- bilayer of GaSe-type In2SeTe (Se-In-In-Te from the bottom) with its upper layer shifted 5/6 of the cell's long diagonal from AbbA AbbA stacking, sites lettered from the bottom, anions in capitals, AbbA BccB is at 1/3: r²SCAN+rVV10 (remark: not checked against measurements) ΔE_stack w.r.t. AbbA BccB 61.08 meV per unit cell, distance from the top atomic plane of the lower layer to the bottom atomic plane of the upper layer 3.713 Å, potential step (top vacuum minus bottom vacuum) 556.4 mV